Calculated properties

Zr₃Te (100) contact on cubic SrZrO₃ (100) by r²SCAN+rVV10 with HSE06 band edges (remark: this method failed a lab check: a barrier's change between two metals on one substrate) => electron barrier 0.79 eV, hole barrier 4.06 eV
a-HfO₂ covered by crystalline Nb₃TaC₄ by r²SCAN with HSE06 band edges (remark: a learned potential made the glass; doubtful) => hole barrier 3.74 eV
a-HfSiO₄ covered by crystalline Mo₃Pd, interfacial oxygen 2 nm⁻² by r²SCAN (remark: a learned potential made the glass; this method failed its lab check) => effective work function 4.473 eV
PaN (111) deposited on Sr₂Nb₅O₉ (001) by r²SCAN+rVV10 => work of separation 2.50 J/m², shortest distance across 2.40 Å, contact potential 0.32 eV